First-principles data

Q: What does r²SCAN-D4/SMD//B3LYP-D4 give for the aqueous cleavage of the Si-O bond of Si(OH)3-OB(OH)3⁻ (a cluster model of borosilicate glass) by H3PO4 with H3O⁺ (3 extra explicit H2O, [preassociated etchant] = 1 M, associative mechanism) (remark: this method missed its lab check; the change with temperature is unreliable)?
A: The lg(k/s⁻¹) per bond from Eyring theory at 80 °C and c(preassociated etchant) = 1 mol/L is 4.1 and the lg(k/s⁻¹) per bond from Eyring theory at 160 °C and c(preassociated etchant) = 1 mol/L is 5.6.

Task: estimate the ωB97M-V//ωB97X-D3(BJ) result for the gas-phase abstraction Rh(MeCp)(chd) + F → Rh(cyclo[CH2CHCHCHCHCH])(MeCp) + HF (chd: 1,3-cyclohexadiene) (remark: this method missed its lab check on transition metals' reaction enthalpies).
Answer: molar reaction enthalpy ΔrH at T = 298 K -222.3 kJ/mol, Gibbs free energy change for the reaction at 100 °C and 1 bar -233.3 kJ/mol, Gibbs free energy change for the reaction at 200 °C and 1 bar -236.3 kJ/mol, Gibbs free energy change for the reaction at 300 °C and 1 bar -239.3 kJ/mol and Gibbs free energy change for the reaction at 400 °C and 1 bar -242.3 kJ/mol

Q: What does r²SCAN+rVV10 give for wz-Al0.75Sc0.25N with Si and compensating vacancies on 6.25% and 2.08% of the cation lattice sites, respectively ((0001) thin film, in-plane biaxial strain -1%, one Al32Sc12Si3N48 quasirandom supercell, homogeneous ferroelectric switching along the path through the planar h-BN-like configuration)?
A: The mean anion displacement relative to the cations is 1.130 Å and the average dynamical charge per anion along the switching path is -2.98 e.

Q: What does BEEF-vdW on rev-vdW-DF2 geometries give for an ordered monolayer of the phosphonic acid C6H7O3P (R-PO(OH)2 → RPO3H* + ½ H2, R = phenyl) on bare RuAl(110) surface (coverage 3.99 molecules nm⁻², 2 per surface cell) (remark: not checked against measurements; r2SCAN+rVV10's magnetism here may be an artefact)?
A: The average reaction energy per adsorbate (uncoated surface and gas as reference, negative = favourable) is -1.84 eV and the φ (uncoated substrate) is 4.91 eV.

Q: What does rev-vdW-DF2//r²SCAN+rVV10 give for the reaction O(g) → O(surface) on O-covered InP(110) at a coverage of 2.0 O atoms/nm², starting from the clean surface (periodic surface cell, 1.47 nm² in area) (remark: r2SCAN+rVV10 missed its lab check on metals; a rebuilt layer, which a real surface needn't reach)?
A: The integral reaction energy at this coverage, averaged from zero coverage is -5.87 eV.

Task: estimate the B2GP-PLYP-D3(BJ)//ωB97X-D3(BJ) result for gas-phase negative ion formation via e⁻ + WCl5(NiPr2) → WCl4(NiPr2) + Cl⁻ (remark: not checked against measurements).
Answer: thermochemical threshold Eth(0 K) -1.39 eV

Task: estimate the harmonic transition-state theory on optB88-vdW//rev-vdW-DF2 result for the reaction SiH2Cl2* → SiH2Cl* + Cl* on Si-terminated C54-TiSi2(111) precovered with 5.9 I per nm² (1.36 nm² cell) (remark: the same calculation in rev-vdW-DF2 missed its lab check on clean surfaces' barriers; the surface itself rearranges; the layer has a lower arrangement that the search missed; counts from the reactant's rearranged layer; the saddle is mainly another motion than the bond's breaking).
Answer: log10 of the reverse reaction rate per site in s⁻¹ at unit coverages and 300 °C 1.8

Task: estimate the RPBE//rev-vdW-DF2 result for dissociation of adsorbed O2 into 2 adsorbed O atoms on Ir(211) at an O precoverage of 9.1 nm⁻² (slab area 1.09 × 10⁻¹⁴ cm² per cell) (remark: the layer has a lower arrangement that the search missed; the layer rearranges into a higher form than its reference, and a lower one may exist; the search may have missed a lower arrangement of the layer).
Answer: ETS(covered) − ETS(clean), both relative to the gas phase 2.15 eV

Q: What does r2SCAN give for interstitial H in amorphous In-Ga-Mg oxide (In:Ga:Mg = 1:1:1) (charge -1, as a hydroxyl whose O is bonded to Mg at 2.11 Å, In at 2.18 Å, Ga at 2.27 Å, with the next O 1.94 Å from H) (remark: a learned potential made the glass; this method's wavenumbers just missed their lab check)?
A: The harmonic vibrational frequency of the O-H stretch is 3615 cm-1, the oxygen–hydrogen bond length is 0.971 Å and the H Bader charge is 0.56 e.

Task: estimate the PBEsol on r²SCAN geometries result for vacancy-mediated Ga diffusion in cubic CoSi2 (space group Fm-3m, cubic) (on the Si sublattice, in a pair with one Si vacancy) (remark: not checked against measurements; a structure wasn't relaxed in its final electronic state; a saddle isn't fully relaxed; an upper bound; activation energies built on it missed their lab check).
Answer: Em (3D) 1.62 eV and highest transition-state energy among the impurity hops, referenced to the ground-state impurity–vacancy complex 1.06 eV

Task: estimate the PBEsol ΔSCF on r²SCAN+rVV10 geometries result for a Pt atom (bonded to 4 C, and to 3 Ru of the surface) of intact adsorbed Pt(MeCp)Me3 on Ru(0001), with a quarter layer of O in hcp hollows (2×2) (coverage 0.99 per nm²) (remark: not checked against measurements; partly dissociated, with a bond stretched by over 18%; less sure for a transition metal in a compound).
Answer: core-level Pt 4f7/2 binding-energy shift (relative to Pt bonded to 8 C in gaseous Pt(MeCp)Me3, after adding the adsorbate-free surface's work function) -1.32 eV

Q: What does LAK on r²SCAN geometries give for an O atom (bonded to 1 In, 1 Ga and 1 Zn; 3.17 Å from the defect) at an O vacancy holding two H (charge 0; as two H on metals; the missing O was bonded to 2 In and 1 Ga; nearest metals In at 1.8 Å, Ga at 2.0 Å, In at 2.9 Å, Zn at 3.1 Å and In at 3.3 Å) in amorphous In-Ga-Zn oxide (In:Ga:Zn = 3:1:1) (remark: such values missed their lab check; a learned potential made the glass; includes a lasting rearrangement of the glass)?
A: The ¹⁷O QCC (C_Q) is 4.68 MHz.

Q: What does RPBE give for an O vacancy near the interface between amorphous SiO2 and monolayer MoS2, SiO2 on top (3.2 Å into the amorphous SiO2 from interface 1, total charge 0, reaction: Si-Si + H2O → Si-OH + H-Si) (remark: one path at one site in one model; an end point may not be fully relaxed; may include a change elsewhere in the stack; the reactants have a lower arrangement; not checked against measurements)?
A: The Ea (forward) is 1.18 eV and the reaction energy is -1.15 eV.

Task: estimate the RPBE on r²SCAN geometries result for Mn diffusing interstitially in tetragonal W2N (space group I41/amd, tetragonal).
Answer: μ(Mn) at the transition state 0 Bohr magnetons

Task: estimate the BEEF-vdW on rev-vdW-DF2 geometries result for an ordered monolayer of the phosphonic acid C6H2F5O3P (R-PO(OH)2 → RPO3H* + ½ H2, R = pentafluorophenyl) on bare Au(111) (remark: this kind of calculation missed its lab check; without the herringbone reconstruction).
Answer: grafting density σ with minimum energy per molecule (σ = 2.75, 3.43 or 3.92) 3.92 molecules/nm²

Task: estimate the LAK on r²SCAN geometries result for a Ga atom (bonded to 4 O; to 5 O without the defect; 2.02 Å from the defect) at an O vacancy (charge 0; the missing O was bonded to 1 In and 2 Ga; nearest metals Ga at 1.3 Å, In at 1.9 Å, Ga at 2.0 Å, Zn at 3.3 Å and Ga at 3.4 Å) in amorphous multicomponent oxide with In, Ga and Zn cations in a mole ratio of 1:4:1 (remark: such values missed their lab check; a learned potential made the glass).
Answer: ⁷¹Ga quadrupole coupling C_Q (eQV_zz/h) -22.4 MHz

Q: What does PBE0-D3(BJ)/SMD//B3LYP-D4 give for the aqueous oxidation of the Si-Si bond of SiH2-Si on an edge of a ten-atom cage cut from silicon and capped with H, as on a (100) face (a cluster model of silicon) by H2O2 with NH3 (3 further explicit waters, etchant at 1 mol/L, its parts already together, multistep oxidation) (remark: this method missed its lab check)?
A: The ΔGRC relative to isolated reactants (T = 25 °C) is 23.0 kJ/mol, the ΔG of TS1 for Si-O bond formation at 25 °C with respect to the separate reactants is 57.8 kJ/mol, the ΔG(INT) vs. separated reactants (adduct, 25 °C) is 47.2 kJ/mol, the G(TS2) − G(separated reactants) for Si–O bond making, Si–Si and O–O bond breaking and H transfer at 25 °C is 75.9 kJ/mol and the relative Gibbs energy of the post-reaction complex (25 °C, separated reactants as zero) is -414.5 kJ/mol.

Task: estimate the HSE06 on r²SCAN geometries result for a Ga atom (bonded to 4 O; 3.02 Å from the defect) at interstitial H (charge -1; as H on metal; nearest metals Zn at 1.6 Å, Ga at 1.8 Å, Zn at 2.9 Å, Ga at 3.0 Å and Ga at 3.3 Å) in amorphous multicomponent oxide with In, Ga and Zn cations in a mole ratio of 1:1:2 (remark: such values missed their lab check; a learned potential made the glass; usually not the lowest form at this charge; includes a lasting rearrangement of the glass).
Answer: ⁷¹Ga quadrupole coupling C_Q (eQV_zz/h) -12.5 MHz

Q: What does RPBE give for oxygen vacancy near the HfO2/Si(001) interface (1.1 Å into the amorphous HfO2 from interface 1, the upper (001) face of Si against HfO2, total charge 0, reaction: the O vacancy + H2 → 2 H on its cations) (remark: one path at one site in one model; the bonds that change differ from those named; more than one step, with one saddle converged; not checked against measurements)?
A: The Ea,rev is 0.99 eV.

Task: estimate the r²SCAN+rVV10 result for a surface W atom (bonded to H and 10 W; level with the adsorbate-free surface's top heavy atom; one of 2 alike) beside the adsorbed product of the step AlHMe2 → AlMe2* + H* on clean (110) surface of tungsten (areal coverage of 0.88 per square nanometer) (remark: the product may have lower forms).
Answer: W–H bond length 1.90 Å, minimum W–W bond length 2.68 Å and length of the longest tungsten–tungsten bond 3.18 Å

Task: estimate the RPBE//rev-vdW-DF2 result for the transfer of one chlorine atom from Al(CH3)2Cl* to the surface, leaving Al(CH3)2*, on RhAl(110) (Al/Rh-terminated, 3.0 preadsorbed PF3/nm²) (slab area 1.01 × 10⁻¹⁴ cm² per cell) (remark: the saddle has no imaginary mode on a rigid slab).
Answer: energy of the activated complex relative to the reactant in the gas phase 0.37 eV and ETS(covered) − ETS(clean), both relative to the gas phase 0.79 eV

Task: estimate the HSE06-D3(BJ)//r²SCAN+rVV10 result for the etch step COF2(g) → COF (on 1 Al and 1 O) + F (on 1 Al), with the surface's O-Al parted (COF2 breaking its C-F bond) on bare surface of noncrystalline Al2O3 (simulation box with 1.11 nm² in-plane area) (remark: not checked against measurements; one patch of a glass that a learned potential made).
Answer: ΔE (separated reactants → product) -1.73 eV

Task: estimate the G0W0@ωB97X-D3(BJ)//ωB97X-D3(BJ) result for gaseous Y(vinyl)3 (name: trivinylyttrium) (remark: not checked against measurements).
Answer: vertical ionization energy from occupied level 7 (counted from the HOMO, degenerate levels as one) 15.5 eV, vertical ionization energy from occupied level 8 (counted from the HOMO, degenerate levels as one) 18.6 eV, vertical ionization energy from occupied level 9 (counted from the HOMO, degenerate levels as one) 23.8 eV and vertical ionization energy from occupied level 10 (counted from the HOMO, degenerate levels as one) 31.7 eV

Task: estimate the PBEsol on HSE06 geometries result for a substitutional Co impurity at the Ti site (Co_Ti) in anatase TiO2 (space group I41/amd, tetragonal) (charge 0, spin 1/2, about C2v symmetry, nucleus: O with 3 Ti at 1.93 to 1.98 Å, 3.83 Å from the atom with the most spin, mean of 4 alike) (remark: a lower, rearranged state exists).
Answer: isotropic ¹⁷O HFCC -1.39 MHz, ¹⁷O anisotropic HFCC A_aniso (A∥ = A_iso + 2A_aniso) -1.95 MHz, CQ(¹⁷O) -0.88 MHz and N↑ − N↓ in the atom's Voronoi cell 0.012 electrons